DFT results

HSE06 with spin–orbit coupling gives GaSb/In0.6875Al0.1875Ga0.125As0.5Sb0.5 grown on GaSb(001) a conduction band offset (In0.6875Al0.1875Ga0.125As0.5Sb0.5 relative to GaSb) of -0.369 eV, a valence band offset (GaSb relative to In0.6875Al0.1875Ga0.125As0.5Sb0.5) of 0.262 eV, a calculated band gap of GaSb of 0.589 eV and a calculated band gap of In0.6875Al0.1875Ga0.125As0.5Sb0.5 of 0.482 eV.

HSE06 with spin–orbit coupling predicts that Si0.46875Ge0.53125/Si0.5Ge0.5 on Si(001) has a conduction band offset (Si0.5Ge0.5 relative to Si0.46875Ge0.53125) of -0.0102 eV, a valence band offset (Si0.46875Ge0.53125 relative to Si0.5Ge0.5) of 0.0329 eV, a calculated band gap of Si0.46875Ge0.53125 of 0.758 eV and a calculated band gap of Si0.5Ge0.5 of 0.781 eV.

HSE06 with spin–orbit coupling gives Si0.4375Ge0.5625/Si0.96875Ge0.03125 grown on Si(001) a conduction band offset (Si0.96875Ge0.03125 relative to Si0.4375Ge0.5625) of -0.189 eV, a valence band offset (Si0.4375Ge0.5625 relative to Si0.96875Ge0.03125) of 0.556 eV, a calculated band gap of Si0.4375Ge0.5625 of 0.731 eV and a calculated band gap of Si0.96875Ge0.03125 of 1.10 eV.

HSE06 with spin–orbit coupling predicts that Al0.1875Ga0.8125As/GaP0.5Sb0.5 grown on Al0.1875Ga0.8125As(001) has a conduction band offset (GaP0.5Sb0.5 relative to Al0.1875Ga0.8125As) of 0.226 eV, a valence band offset (Al0.1875Ga0.8125As relative to GaP0.5Sb0.5) of -0.500 eV, a calculated band gap of Al0.1875Ga0.8125As of 1.53 eV and a calculated band gap of GaP0.5Sb0.5 of 1.26 eV.

HSE06 with spin–orbit coupling gives In0.4375Ga0.5625As0.875P0.125/GaAs grown on GaAs(001) a conduction band offset (GaAs relative to In0.4375Ga0.5625As0.875P0.125) of 0.277 eV, a valence band offset (In0.4375Ga0.5625As0.875P0.125 relative to GaAs) of 0.106 eV, a calculated band gap of In0.4375Ga0.5625As0.875P0.125 of 0.922 eV and a calculated band gap of GaAs of 1.30 eV.

a dielectric-dependent hybrid with spin–orbit coupling predicts that Ba0.5Pb0.5SnO3/SrHf0.75Sn0.25O3 grown on Ba0.5Pb0.5SnO3(001) (remark: this method failed a lab check: barrier for electrons) has a conduction band offset (SrHf0.75Sn0.25O3 relative to Ba0.5Pb0.5SnO3) of 3.12 eV.

HSE06 with spin–orbit coupling predicts that InP/In0.8125Al0.1875As on In0.8125Al0.1875As(001) has a conduction band offset (In0.8125Al0.1875As relative to InP) of -0.217 eV, a valence band offset (InP relative to In0.8125Al0.1875As) of -0.224 eV, a calculated band gap of InP of 1.16 eV and a calculated band gap of In0.8125Al0.1875As of 0.717 eV.

HSE06 with spin–orbit coupling gives CdSe/Hg0.4375Cd0.5625Se on Zn0.125Cd0.875Se(001) a conduction band offset (Hg0.4375Cd0.5625Se relative to CdSe) of -0.526 eV, a valence band offset (CdSe relative to Hg0.4375Cd0.5625Se) of -0.257 eV, a calculated band gap of CdSe of 1.37 eV and a calculated band gap of Hg0.4375Cd0.5625Se of 0.591 eV.